Calculated properties

According to DFT (PBE), Cs4 Ga1 P4 V1 in I222, No. 23 (remark: doubtful: the gap is so narrow that the bands may be crossed or inverted) has a calculated smallest direct gap of 0.118 eV.
According to PET-MAD-S 1.6 (machine-learned potential), ordered Ta0.5Nb0.5C in P-6, No. 174 has an elastic constant C44 of 156.8 GPa, a Poisson's ratio (Hill average) of 0.269, a longitudinal speed of sound in a polycrystal of 6.751 km/s, a transverse speed of sound in a polycrystal of 3.798 km/s and an elastic Debye temperature of 546.9 K.
At the r2SCAN meta-GGA level, Li2PdAl in F-43m (on the lattice of Li2AgAl) (remark: without LO-TO splitting) shows a highest zone-center phonon of 384 cm-1.
At the PBE+U level, C4 Eu1 Zr1 in C2/m, No. 12 shows a magnetic moment of 1.1 μB/atom.